| Compound | Space group | System | Theory | Result |
|---|---|---|---|---|
| Tl2SnF2Cl4 | C2/m | +1% biaxial strain in the (001) plane | rev-vdW-DF2 | hole mass (harmonic mean over directions) 0.790 m_e; energy relative to the unstrained cell 0.043 meV/atom; mean in-plane stress, positive in tension 0.159 GPa |
| CsB3S5 | P1 | - | optB88-vdW | mean electron effective mass 1.18 electron masses |